DFT results

vdW-DF3-opt1 gives MgCu6Zn6 (space group P6/mmm) a density of states within about 0.4 eV of the Fermi level of 0.279 states/eV per atom. PBEsol predicts that neutral Se_Cr (site 2 of 2) in Cr3Se4 (space group P-1) (28 atoms per supercell) has a mean outward shift of the defect site's first shell of neighbours of 0.225 Å and a largest shift of a host atom of 0.564 Å. r2SCAN predicts that NbMo6 (space group R-3) has a lattice constant a of 11.86 Å, a lattice constant c of 2.748 Å, a density of 9.959 g/cm³, a mean distance to the nearest neighbour of 2.720 Å and a mean distance from Nb to its 8 nearest neighbours of 2.759 Å. HISS+SOC gives the IrAsTe(100) surface (space group P21/c) (12.4 Å thick layer) a theoretical smallest direct gap of 1.376 eV. Measurements on Ti2O3 (R-3c) find a shear modulus of 93.92 GPa (α-Al2O3 type, 300 K, Hill average of single-crystal constants, ultrasonic pulse). PBEsol gives corundum-type dititanium trioxide (space group R-3c) a density of states within about 0.4 eV of the Fermi level of 0.584 states/eV per atom, a shear modulus (Hill average) of 90.21 GPa, a Young's modulus (Hill average) of 239.8 GPa, an elastic constant C11 of 354.6 GPa, an elastic constant C12 of 181.8 GPa and an elastic constant C13 of 174.5 GPa. PBEsol predicts that Y5Ir2Sb (space group Fmmm) has a density of states within about 0.4 eV of the Fermi level of 0.861 states/eV per atom. HSE06 gives Ti substituting for Mg (site 1 of 3) in wadsleyite (Mg2SiO4) (space group Imma) (1 in 8) a lattice constant a of 5.728 Å, a lattice constant b of 11.51 Å, a lattice constant c of 8.312 Å, a mean distance from the doped site to its 6 nearest neighbours of 2.133 Å and a change in volume per atom of 1.854 %. TM gives Ca5Ir3O12 (space group P-62m) a density of states within about 0.4 eV of the Fermi level of 0.545 states/eV per atom.